First-principles data

Task: estimate the r2SCAN meta-GGA result for Sr5MgSe5S (Cm).
Answer: density 4.293 g/cc, mean distance to the closest neighbouring atom 2.945 Å, lattice constant a 7.512 Å, unit-cell parameter b 12.97 Å, unit cell dimension c 7.503 Å and conventional-cell β 109.8 °

Q: What does r2SCAN meta-GGA give for ZnTlAlSe3Te (P1)?
A: The density is 5.613 g/cc, the mean distance to the closest neighbouring atom is 2.493 Å, the lattice constant a is 5.703 Å, the unit-cell parameter b is 5.722 Å, the unit cell dimension c is 7.130 Å and the average nearest-neighbor distance at the 4-coordinate Tl site is 2.736 Å.

Task: estimate the r2SCAN meta-GGA result for La2Ge2S (R-3m).
Answer: density 6.086 g/cc, mean distance to the closest neighbouring atom 2.830 Å, lattice constant a 4.307 Å, unit cell dimension c 23.19 Å and average nearest-neighbor distance at the 6-coordinate S site 3.047 Å

Task: estimate the r2SCAN meta-GGA result for IrCu3 (Pm-3m).
Answer: density 13.00 g/cc, mean distance to the closest neighbouring atom 2.586 Å, lattice constant a 3.657 Å and average nearest-neighbor distance at the 12-coordinate Ir site 2.586 Å

Task: estimate the r2SCAN meta-GGA result for AuCuIn2Se4 (I-4).
Answer: density 6.422 g/cc, mean distance to the closest neighbouring atom 2.495 Å, lattice constant a 5.919 Å, unit cell dimension c 11.90 Å and average nearest-neighbor distance at the 4-coordinate Se site 2.570 Å

Q: What does r2SCAN meta-GGA give for Pb3SO4I2 (Amm2)?
A: The density is 7.398 g/cc, the mean distance to the closest neighbouring atom is 2.304 Å, the lattice constant a is 5.560 Å, the unit-cell parameter b is 5.607 Å, the unit cell dimension c is 13.99 Å and the average nearest-neighbor distance at the 4-coordinate S site is 1.743 Å.

Q: What does r2SCAN meta-GGA give for Sc2GaAl2N5 (I-4m2)?
A: The density is 3.874 g/cc, the mean distance to the closest neighbouring atom is 1.968 Å, the lattice constant a is 3.249 Å, the unit cell dimension c is 23.03 Å and the average nearest-neighbor distance at the 4-coordinate Sc site is 2.073 Å.

Q: What does r2SCAN meta-GGA give for RhPtCuAl (Pmmm)?
A: The density is 12.12 g/cc, the mean distance to the closest neighbouring atom is 2.574 Å, the lattice constant a is 3.033 Å, the unit-cell parameter b is 4.159 Å, the unit cell dimension c is 4.220 Å and the average nearest-neighbor distance at the 12-coordinate Rh site is 2.712 Å.